DFT results

We ran PBEsol on K2NiF4-type dicalcium silicate [I4/mmm] (remark: without LO-TO splitting) and found that its highest zone-center phonon frequency is 737 cm⁻¹.

We ran rVV10 on HfPt3S3Se5 [Pm] (remark: without LO-TO splitting) and found that its highest zone-center phonon frequency is 332 cm⁻¹.

We ran GAM on Ta₂CrCo [Fm3̄m] (in the unit cell of Ta₂CrRu) (remark: without LO-TO splitting) and found that its highest zone-center phonon frequency is 257 cm⁻¹.

We ran PBEsol on MoIr₅ [Cmmm] (remark: without LO-TO splitting) and found that its highest zone-center phonon frequency is 230 cm⁻¹.